Relaxed structures from a DFT study of interstitial Zn at the Ga core of the 30° Shockley partial in GaP (F-43m)

They can include metastable forms and reference structures, such as a clean host or a free molecule. Learned potentials proposed many of the starting structures, and made any amorphous part.

The defect in the dipole's cell (Ga288P288Zn, charge +1, net moment 1 μB), relaxed in r2SCAN:
577
Lattice="20.6184 -18.908 0.9328 19.5518 18.908 -0.8187 0 0 15.4207" pbc="T T T"
P 12.014 9.044 -0.339
Ga 27.617 9.831 -0.27
P 16.531 5.896 -0.17
Ga 25.434 6.675 -0.19
P 18.738 9.032 -0.152
P 25.409 9.03 -0.195
Ga 14.26 9.82 -0.22
P 14.286 12.188 -0.196
P 21.066 2.741 -0.06
Ga 16.595 3.539 -0.105
Ga 23.28 3.531 -0.084
P 23.219 5.888 -0.139
Ga 18.762 6.674 -0.139
Ga 20.965 9.815 -0.146
P 20.968 12.174 -0.113
Ga 16.53 12.965 -0.122
Ga 23.189 12.959 -0.14
P 23.212 15.318 -0.068
P 16.595 15.327 -0.037
Ga 18.837 16.131 -0.014
P 12.47 -0.443 0.145
Ga 14.625 0.396 0.058
Ga 21.175 0.384 0.052
Ga 25.821 -2.76 0.241
Ga 12.492 -2.808 0.282
P 28.169 -6.671 0.394
P 30.43 -3.446 0.396
Ga 10.315 -6.059 0.455
Ga 30.408 -5.841 0.484
P 10.345 -3.744 0.461
P 8.068 -6.737 0.576
Ga 5.863 -2.789 0.692
Ga 32.712 -2.729 0.816
P 5.908 -0.412 0.827
Ga 3.761 0.425 0.932
P 39.65 -0.408 1.066
Ga 37.452 0.399 1.128
P 32.943 -0.384 1.239
P 4.06 2.773 1.159
Ga 6.33 3.542 1.224
P 6.385 5.904 1.324
Ga 33.184 3.619 1.438
P 33.207 5.962 1.478
Ga 8.639 6.66 1.505
P 9.214 -0.603 1.62
P 10.984 2.696 1.63
P 30.982 2.876 1.622
Ga 28.751 6.738 1.624
P 28.741 9.08 1.639
Ga 10.893 9.856 1.563
Ga 13.212 3.53 1.737
P 13.16 5.891 1.663
P 26.556 5.902 1.729
Ga 15.399 6.676 1.743
P 15.385 9.039 1.721
Ga 24.297 9.812 1.741
P 17.721 2.746 1.846
P 24.401 2.746 1.847
Ga 26.606 3.543 1.784
P 19.881 5.888 1.797
Ga 22.104 6.672 1.788
P 22.077 9.029 1.777
Ga 17.621 9.818 1.773
P 17.638 12.179 1.807
P 24.294 12.169 1.77
Ga 19.868 12.967 1.825
P 28.94 -0.388 1.92
Ga 19.943 3.53 1.855
P 19.92 15.329 1.905
Ga 22.147 16.129 1.888
P 15.647 -0.4 2.038
P 22.316 -0.406 1.982
Ga 11.304 0.373 1.999
Ga 17.857 0.392 1.996
Ga 24.523 0.388 1.953
P 18.014 -16.141 2.123
Ga 20.24 -15.342 2.092
P 20.231 -3.545 2.113
Ga 15.776 -2.759 2.138
Ga 22.454 -2.763 2.117
P 20.298 -12.983 2.168
Ga 15.872 -12.175 2.224
Ga 22.53 -12.197 2.179
P 15.87 -9.822 2.248
P 22.55 -9.835 2.207
Ga 18.091 -9.042 2.207
P 18.066 -6.685 2.192
P 24.777 -6.691 2.226
Ga 20.29 -5.903 2.177
P 13.571 -3.561 2.227
P 26.974 -3.539 2.206
Ga 24.786 -9.055 2.251
Ga 13.612 -5.92 2.267
Ga 27.014 -5.903 2.295
Ga 9.19 -2.89 2.312
Ga 29.206 -2.716 2.252
P 29.279 -9.866 2.397
Ga 11.418 -9.072 2.376
P 11.404 -6.724 2.403
P 31.532 -6.668 2.448
Ga 6.955 -5.959 2.516
Zn 30.986 0.616 2.454
P 6.974 -3.608 2.566
Ga 7.215 0.391 2.635
Ga 33.786 -5.919 2.654
P 33.841 -3.551 2.738
Ga 36.108 -2.781 2.83
P 2.737 -0.409 2.865
Ga 0.543 0.404 2.922
P 36.346 -0.42 3.038
P 7.499 2.71 3.139
Ga 34.169 0.397 3.154
P 34.256 2.773 3.331
Ga 32.098 6.723 3.426
Ga 9.779 3.444 3.483
P 9.774 5.834 3.464
P 29.86 6.011 3.542
P 12.014 9.042 3.517
Ga 29.873 3.685 3.558
Ga 12.012 6.662 3.566
Ga 14.257 9.824 3.636
Ga 27.628 9.839 3.582
P 14.348 2.741 3.707
P 27.718 2.758 3.707
P 16.526 5.888 3.686
P 23.225 5.891 3.714
Ga 18.758 6.671 3.717
Ga 25.44 6.684 3.661
P 18.739 9.031 3.703
P 25.414 9.04 3.658
Ga 20.967 9.817 3.709
P 14.279 12.193 3.662
P 20.98 12.18 3.741
Ga 16.523 12.967 3.736
Ga 23.204 12.969 3.714
Ga 27.799 0.382 3.834
P 21.071 2.743 3.791
Ga 16.585 3.529 3.753
Ga 23.282 3.533 3.768
P 16.579 15.329 3.824
P 23.258 15.334 3.784
Ga 18.819 16.128 3.846
P 18.998 -0.403 3.916
P 25.606 -0.407 3.912
Ga 14.472 0.391 3.936
Ga 21.202 0.387 3.898
P 21.335 -16.138 4.014
Ga 23.574 -15.34 4.027
Ga 19.111 -2.76 4.031
P 12.229 -0.418 4.044
Ga 16.919 -15.339 4.071
P 16.965 -12.978 4.137
P 23.641 -12.98 4.11
Ga 19.189 -12.191 4.104
P 19.2 -9.831 4.132
Ga 21.428 -9.049 4.131
P 21.41 -6.689 4.113
Ga 16.952 -5.906 4.121
Ga 23.642 -5.911 4.138
P 23.586 -3.551 4.067
P 16.899 -3.549 4.062
Ga 12.439 -2.772 4.142
Ga 25.814 -2.76 4.099
Ga 25.884 -12.201 4.174
P 25.915 -9.834 4.192
Ga 14.759 -9.05 4.188
P 14.737 -6.697 4.179
P 28.169 -6.671 4.249
P 30.434 -3.454 4.25
P 12.546 -9.844 4.271
Ga 28.159 -9.051 4.298
Ga 10.259 -5.901 4.319
Ga 30.41 -5.846 4.341
P 10.221 -3.51 4.331
P 8.06 -6.717 4.431
Ga 5.936 -2.79 4.541
P 6.189 -0.423 4.637
Ga 32.719 -2.752 4.665
Ga 3.943 0.397 4.755
P 39.589 -0.411 4.936
Ga 37.397 0.402 5.005
Ga 30.973 0.629 4.956
P 4.091 2.759 5.005
P 33.037 -0.415 5.065
Ga 6.348 3.531 5.064
P 6.394 5.897 5.168
Ga 33.196 3.62 5.284
P 33.207 5.963 5.337
Ga 8.644 6.66 5.353
Ga 10.894 9.856 5.418
P 10.942 2.672 5.509
P 30.988 2.896 5.452
P 13.149 5.875 5.522
Ga 28.748 6.741 5.49
P 28.74 9.082 5.497
Ga 13.192 3.506 5.602
Ga 26.593 3.551 5.622
P 26.551 5.908 5.584
Ga 15.391 6.667 5.598
Ga 22.105 6.67 5.641
P 15.382 9.032 5.573
P 22.076 9.027 5.632
Ga 17.62 9.813 5.627
Ga 24.296 9.808 5.596
P 24.288 12.163 5.63
P 17.726 2.746 5.697
P 24.392 2.747 5.702
Ga 19.947 3.53 5.708
P 19.883 5.887 5.65
P 17.639 12.176 5.658
Ga 19.871 12.966 5.675
Ga 22.154 16.135 5.728
P 15.668 -0.406 5.835
P 22.295 -0.408 5.849
P 29.017 -0.365 5.765
Ga 17.871 0.391 5.817
Ga 24.494 0.388 5.821
P 19.926 15.329 5.75
P 18.004 -16.139 5.984
Ga 20.231 -15.339 5.952
P 20.294 -12.979 6.025
Ga 22.525 -12.19 6.036
Ga 20.288 -5.905 6.036
P 13.574 -3.567 6.048
P 20.227 -3.547 5.974
Ga 15.778 -2.763 5.977
Ga 22.449 -2.764 5.975
Ga 11.175 0.364 6.049
Ga 15.872 -12.175 6.08
P 15.869 -9.822 6.109
P 22.55 -9.829 6.062
Ga 18.09 -9.042 6.065
Ga 24.787 -9.049 6.108
P 18.064 -6.685 6.052
P 24.782 -6.685 6.081
Ga 13.616 -5.925 6.107
P 26.988 -3.525 6.06
Ga 29.228 -2.708 6.107
P 29.28 -9.867 6.25
Ga 11.418 -9.076 6.197
P 11.406 -6.73 6.194
Ga 27.02 -5.894 6.15
P 31.53 -6.67 6.306
Ga 6.949 -5.97 6.383
Ga 9.158 -2.888 6.381
Ga 33.781 -5.914 6.517
P 6.95 -3.624 6.46
P 33.827 -3.545 6.61
Ga 36.092 -2.771 6.693
P 2.768 -0.402 6.655
Ga 0.566 0.404 6.729
Ga 7.085 0.409 6.689
P 36.271 -0.404 6.918
Ga 34.072 0.431 7.047
P 7.462 2.738 7.016
P 9.157 -0.596 7.067
P 34.241 2.79 7.197
P 9.765 5.847 7.322
Ga 32.088 6.735 7.284
Ga 9.756 3.464 7.352
Ga 29.869 3.622 7.401
P 29.867 5.97 7.392
Ga 12.009 6.664 7.422
P 12.015 9.043 7.371
Ga 27.618 9.83 7.438
P 16.532 5.895 7.54
Ga 25.433 6.677 7.519
P 25.408 9.031 7.514
Ga 14.259 9.821 7.49
P 14.286 12.189 7.513
Ga 27.836 0.425 7.645
P 14.371 2.741 7.56
P 21.064 2.741 7.649
P 27.698 2.777 7.552
Ga 16.596 3.539 7.605
Ga 23.277 3.532 7.624
P 23.219 5.889 7.571
Ga 18.763 6.673 7.571
P 18.739 9.032 7.558
Ga 20.966 9.814 7.564
P 20.969 12.174 7.597
Ga 16.529 12.967 7.586
Ga 23.189 12.958 7.57
P 23.213 15.317 7.642
P 25.64 -0.398 7.743
P 16.593 15.33 7.668
Ga 18.836 16.132 7.695
P 18.959 -0.401 7.778
Ga 14.625 0.396 7.768
Ga 21.171 0.384 7.759
P 21.343 -16.139 7.861
Ga 16.912 -15.339 7.931
Ga 23.583 -15.343 7.87
P 16.882 -3.544 7.919
P 23.591 -3.547 7.92
Ga 19.098 -2.758 7.888
Ga 25.819 -2.753 7.949
P 12.471 -0.443 7.856
P 16.963 -12.978 7.994
P 23.645 -12.983 7.957
Ga 19.187 -12.192 7.961
Ga 25.889 -12.211 8.023
P 19.202 -9.832 7.988
P 25.916 -9.841 8.045
Ga 14.748 -9.045 8.044
Ga 21.43 -9.048 7.988
P 14.722 -6.689 8.037
P 21.414 -6.688 7.969
Ga 16.941 -5.903 7.978
Ga 23.644 -5.907 7.993
Ga 12.492 -2.809 7.993
P 12.526 -9.82 8.127
P 28.166 -6.675 8.105
P 30.425 -3.459 8.111
Ga 28.158 -9.055 8.152
Ga 10.315 -6.059 8.166
Ga 30.406 -5.849 8.198
P 10.346 -3.745 8.171
P 8.068 -6.738 8.285
Ga 5.864 -2.79 8.402
Ga 32.694 -2.715 8.533
P 5.91 -0.413 8.537
Ga 3.763 0.424 8.642
P 39.641 -0.407 8.772
Ga 37.439 0.398 8.829
P 32.878 -0.364 8.929
P 4.061 2.773 8.87
Ga 6.331 3.542 8.934
P 6.385 5.904 9.034
Ga 33.169 3.612 9.153
P 33.2 5.957 9.19
Ga 8.639 6.66 9.216
P 9.215 -0.603 9.331
P 10.985 2.696 9.34
P 30.952 2.9 9.319
Ga 28.749 6.74 9.329
P 28.74 9.082 9.348
Ga 10.894 9.854 9.274
Ga 13.213 3.529 9.448
P 13.161 5.891 9.373
P 26.553 5.907 9.439
P 15.385 9.038 9.43
Ga 26.597 3.549 9.492
P 19.882 5.888 9.508
Ga 15.399 6.676 9.453
Ga 22.104 6.671 9.499
P 22.078 9.029 9.488
Ga 17.622 9.817 9.482
Ga 24.297 9.812 9.452
P 17.638 12.179 9.514
P 24.294 12.169 9.48
Ga 19.869 12.967 9.534
P 28.882 -0.397 9.594
P 17.721 2.746 9.556
P 24.396 2.748 9.557
Ga 19.944 3.53 9.566
P 19.921 15.329 9.613
Ga 22.147 16.129 9.597
P 15.648 -0.401 9.749
P 22.307 -0.407 9.69
Ga 11.305 0.373 9.71
Ga 17.858 0.391 9.707
Ga 24.511 0.39 9.655
P 18.012 -16.142 9.834
Ga 20.238 -15.343 9.803
P 20.229 -3.546 9.823
Ga 15.776 -2.759 9.848
Ga 22.451 -2.763 9.826
P 20.296 -12.983 9.878
Ga 15.866 -12.178 9.935
Ga 22.529 -12.198 9.89
P 22.549 -9.836 9.917
Ga 18.089 -9.043 9.918
P 18.065 -6.686 9.902
P 24.776 -6.692 9.936
Ga 20.288 -5.904 9.887
P 13.571 -3.562 9.937
P 26.969 -3.539 9.916
Ga 30.939 0.631 9.862
P 15.867 -9.824 9.959
Ga 24.785 -9.055 9.961
Ga 13.611 -5.92 9.978
Ga 27.012 -5.904 10.006
Ga 9.19 -2.89 10.023
Ga 29.2 -2.722 9.958
P 29.279 -9.867 10.108
Ga 11.417 -9.072 10.087
P 11.403 -6.724 10.114
P 31.534 -6.672 10.159
Ga 6.955 -5.96 10.226
P 6.974 -3.608 10.277
Ga 7.216 0.39 10.345
Ga 33.786 -5.917 10.364
P 33.84 -3.551 10.444
Ga 36.107 -2.781 10.537
P 2.737 -0.409 10.573
Ga 0.543 0.404 10.626
P 36.336 -0.42 10.739
Ga 34.147 0.367 10.834
P 7.5 2.709 10.849
P 34.247 2.755 11.037
Ga 32.097 6.724 11.139
Ga 9.779 3.444 11.193
P 9.774 5.834 11.175
P 12.015 9.041 11.228
Ga 29.87 3.702 11.254
P 29.856 6.023 11.254
Ga 12.012 6.661 11.277
Ga 14.258 9.822 11.345
Ga 27.627 9.841 11.292
P 14.348 2.741 11.418
P 27.716 2.764 11.411
P 16.526 5.889 11.396
P 23.225 5.891 11.426
Ga 18.759 6.671 11.428
Ga 25.44 6.684 11.374
P 18.739 9.032 11.413
P 25.414 9.041 11.37
Ga 20.967 9.817 11.419
P 14.281 12.19 11.369
Ga 16.524 12.964 11.444
Ga 23.204 12.969 11.424
Ga 27.769 0.388 11.511
P 21.071 2.743 11.504
Ga 16.586 3.529 11.464
Ga 23.283 3.533 11.48
P 20.979 12.18 11.451
P 16.582 15.326 11.529
P 23.257 15.334 11.494
P 18.998 -0.403 11.628
P 25.588 -0.409 11.617
Ga 14.472 0.391 11.647
Ga 21.202 0.387 11.61
Ga 18.821 16.128 11.553
P 21.335 -16.138 11.723
Ga 23.574 -15.34 11.736
Ga 19.111 -2.76 11.742
Ga 16.907 -15.345 11.778
P 16.961 -12.983 11.846
P 23.642 -12.98 11.82
Ga 19.186 -12.194 11.814
P 19.198 -9.833 11.842
Ga 21.427 -9.05 11.841
P 21.409 -6.69 11.824
Ga 16.952 -5.907 11.832
Ga 23.64 -5.912 11.849
P 23.583 -3.552 11.777
P 16.899 -3.549 11.772
Ga 25.81 -2.761 11.809
P 12.23 -0.418 11.754
Ga 25.884 -12.201 11.884
P 25.915 -9.834 11.903
Ga 14.759 -9.05 11.899
P 14.737 -6.697 11.89
Ga 12.439 -2.771 11.852
P 12.545 -9.844 11.982
Ga 28.159 -9.05 12.008
P 28.17 -6.67 11.959
Ga 10.259 -5.9 12.03
Ga 30.412 -5.843 12.049
P 10.221 -3.51 12.042
P 30.439 -3.449 11.955
P 8.059 -6.716 12.141
Ga 5.936 -2.79 12.252
P 6.187 -0.423 12.347
Ga 30.996 0.625 12.342
Ga 32.73 -2.742 12.375
Ga 3.942 0.397 12.464
P 39.593 -0.411 12.639
Ga 37.402 0.402 12.698
P 4.09 2.759 12.715
P 33.051 -0.411 12.788
Ga 6.348 3.531 12.774
P 6.395 5.898 12.878
Ga 33.187 3.604 12.989
P 33.206 5.951 13.047
P 30.976 2.874 13.146
Ga 8.644 6.66 13.063
Ga 10.894 9.857 13.128
P 10.942 2.672 13.22
P 13.149 5.875 13.233
Ga 28.744 6.748 13.199
P 28.739 9.087 13.208
Ga 13.192 3.506 13.313
Ga 26.601 3.546 13.335
P 26.552 5.905 13.296
Ga 15.391 6.667 13.308
P 15.382 9.032 13.284
P 22.076 9.027 13.343
Ga 17.619 9.814 13.337
Ga 24.296 9.808 13.307
P 24.288 12.163 13.341
P 29.03 -0.351 13.424
P 17.726 2.746 13.408
P 24.397 2.748 13.415
Ga 19.947 3.53 13.419
P 19.883 5.888 13.362
Ga 22.105 6.67 13.352
P 17.639 12.176 13.368
Ga 19.87 12.967 13.386
Ga 22.153 16.135 13.438
P 15.669 -0.406 13.546
Ga 17.872 0.391 13.529
Ga 24.495 0.39 13.534
P 19.926 15.329 13.46
P 22.297 -0.408 13.562
P 18.001 -16.14 13.69
Ga 20.229 -15.34 13.659
P 20.293 -12.98 13.734
Ga 22.525 -12.19 13.746
Ga 20.287 -5.905 13.746
P 20.227 -3.547 13.685
Ga 15.778 -2.763 13.688
Ga 22.449 -2.765 13.686
Ga 15.869 -12.179 13.789
P 15.868 -9.825 13.819
P 22.55 -9.829 13.772
Ga 18.089 -9.044 13.775
Ga 24.788 -9.048 13.818
P 18.064 -6.686 13.763
P 24.784 -6.683 13.791
Ga 13.616 -5.924 13.817
P 13.574 -3.566 13.759
P 26.989 -3.521 13.768
Ga 29.227 -2.698 13.804
Ga 11.174 0.364 13.759
Ga 11.418 -9.075 13.907
P 11.406 -6.728 13.905
Ga 27.022 -5.891 13.859
P 29.281 -9.866 13.96
P 31.532 -6.668 14.014
Ga 6.949 -5.971 14.094
Ga 9.157 -2.888 14.091
Ga 33.785 -5.92 14.225
P 6.949 -3.624 14.171
P 33.837 -3.554 14.314
Ga 36.102 -2.783 14.401
P 2.767 -0.402 14.365
Ga 0.565 0.404 14.438
Ga 7.083 0.409 14.399
P 36.321 -0.42 14.626
Ga 34.14 0.4 14.749
P 7.462 2.737 14.726
P 9.156 -0.596 14.777
P 34.243 2.775 14.902
P 9.765 5.847 15.032
Ga 32.097 6.739 14.991
Ga 9.756 3.464 15.062
Ga 29.88 3.649 15.126
P 29.872 5.987 15.1
Ga 12.008 6.665 15.132
Ga 30.961 0.691 15.298
P 14.371 2.741 15.271
P 27.715 2.769 15.266
Ga 27.842 0.407 15.369
P 18.962 -0.401 15.49
P 25.644 -0.405 15.455
P 21.342 -16.138 15.569
Ga 16.912 -15.342 15.638
Ga 23.582 -15.343 15.58
P 16.883 -3.543 15.629
P 23.592 -3.548 15.63
Ga 19.099 -2.757 15.598
P 16.963 -12.981 15.703
P 23.645 -12.982 15.667
Ga 19.188 -12.193 15.671
Ga 25.89 -12.21 15.733
P 19.202 -9.833 15.698
Ga 21.43 -9.049 15.698
P 14.723 -6.688 15.747
P 21.414 -6.688 15.679
Ga 16.942 -5.902 15.688
Ga 23.645 -5.908 15.703
P 12.528 -9.818 15.836
P 25.917 -9.84 15.755
Ga 14.751 -9.044 15.754
Ga 28.16 -9.053 15.862
